First-principles data

crystal; space group; method; real part of the dielectric function at 633 nm; imaginary part of the relative permittivity at 633 nm
monoclinic Rh3Ru2; C2/m, No. 12; r2SCAN meta-GGA; -36; 43
orthorhombic BiNi; Cmcm, No. 63; r2SCAN meta-GGA; -11; 22
tetragonal NiTa4P; I422, No. 97; r2SCAN meta-GGA; 3.6; 20
orthorhombic CoCr2B2; Immm, No. 71; r2SCAN meta-GGA; 0.14; 32
monoclinic In3ZnSr2; Cm, No. 8; r2SCAN meta-GGA; 2.8; 29
MgRh2Ga3; Cmmm; r2SCAN meta-GGA; -4.8; 7.0
La2Mg6Ga3; P-62m; r2SCAN meta-GGA; -5.1; 21
tetragonal ZnIr2B2; I4/mmm, No. 139; r2SCAN meta-GGA; 9.7; 11
orthorhombic ZnRhNi6; Fmmm, No. 69; r2SCAN meta-GGA; -13; 22
tetragonal Rh2TiY; P4/mmm, No. 123; r2SCAN meta-GGA; 4.1; 17
Mg2TiPd9; P4/mmm; r2SCAN meta-GGA; -10; 33
orthorhombic InRh2Si; Pmmn, No. 59; r2SCAN meta-GGA; -1.1; 14